First-principles data

compound  space group  system  functional  remark  result
Dy2O3  Ia-3  In on Dy's site, on the 8a site with 6 O neighbours at a mean 2.28 Å  DD-RSH-CAM  this charge state isn't settled  distance from the In atom to its nearest neighbour, O (charge +2) 2.07 Å; displacement of the In atom from the lattice site (charge +2) 0.35 Å; distance from the In atom to its nearest neighbour, O (charge +1) 2.12 Å; displacement of the In atom from the lattice site (charge +1) 0.14 Å; distance from the In atom to its nearest neighbour, O (charge 0) 2.20 Å; displacement of the In atom from the lattice site (charge 0) 0.00 Å
α-alumina  -  In_Al defect  HSE06  this charge state isn't settled  distance from the In atom to its nearest neighbour, O (charge +1) 2.00 Å; displacement of the In atom from the lattice site (charge +1) 0.16 Å; distance from the In atom to its nearest neighbour, O (charge 0) 2.00 Å; displacement of the In atom from the lattice site (charge 0) 0.15 Å; distance from the In atom to its nearest neighbour, O (charge -2) 2.17 Å; displacement of the In atom from the lattice site (charge -2) 0.56 Å
tausonite (strontium titanate)  -  In_Ti defect  r²SCAN  -  distance from the In atom to its nearest neighbour, O (charge -1) 2.08 Å; displacement of the In atom from the lattice site (charge -1) 0.00 Å